[optB88-vdW] WPt2 (Immm), Ta substituting for W, 1 in 9: DOS within ~0.4 eV of E_F = 0.501 states/eV per atom
[r2SCAN] hexagonal close-packed titanium, neutral interstitial H atom, 36-atom cell: DOS within ~0.4 eV of E_F = 1.062 states/eV per atom
[PBE] Ba2SrPt3Sb3 (No. 155): DOS within ~0.4 eV of E_F = 0.566 states/eV per atom, Voigt–Reuss–Hill shear modulus = 20.42 GPa, VRH-averaged elastic modulus E = 54.79 GPa, highest Gamma-point phonon wavenumber of the calculated cell = 184.2 cm^-1, VRH Poisson's ratio = 0.342, polycrystalline longitudinal elastic wave velocity v_l = 3.246 km/s
[PBE+D3(BJ)] ordered TaS0.5Se1.5 (No. 156), I atom occupying a Se lattice site (site 3 of 3), 1 in 12: DOS within ~0.4 eV of E_F = 0.544 states/eV per atom
[PBEsol] NbWS4 (Pm): DOS within ~0.4 eV of E_F = 0.418 states/eV per atom
[r2SCAN] IrCu5Al6 (No. 47), neutral Cu vacancy (next to 8 Al and 6 Cu), 24-atom cell: DOS within ~0.4 eV of E_F = 0.237 states/eV per atom
[r2SCAN] HfWN2 (No. 187), C atom occupying a N lattice site, 1 in 18: DOS within ~0.4 eV of E_F = 0.118 states/eV per atom
[PBEsol] Zr2Fe (I4/mcm), Mn substituting for Fe, 1 in 8: DOS within ~0.4 eV of E_F = 1.115 states/eV per atom